First-principles data

With DFT (r2SCAN), we obtain for TiPtZn in Cmcm a K0 of 173 GPa. Calculations on Sc4CoAg3 in P4/mmm with DFT (r2SCAN) yield a K0 of 91 GPa. Calculations on Sr3Au2In4 in C2/m, no. 12 with DFT (r2SCAN) yield a K0 of 46 GPa. With DFT (r2SCAN), we obtain for AgCu5F12 in P-1 a K0 of 75 GPa.